First-principles data

compound & symmetry & method & remark & result \\
\hline
tetragonal NaScGeO$_4$ & I$\bar{4}$ & r2SCAN+rVV10 & doubtful & harmonic mean of the directional hole effective masses 4.382 mₑ \\
trigonal Ba$_2$Mg$_2$O$_2$SeTe & P3m1 & DFT (PBEsol) & - & harmonic mean of the directional hole effective masses 0.482 mₑ; polycrystalline shear modulus in the Voigt-Reuss-Hill approximation 22.40 GPa; Hill Young's modulus E$_H$ 58.18 GPa; elastic stiffness constant C$_{11}$ 80.68 GPa; elastic stiffness constant C$_{12}$ 41.01 GPa \\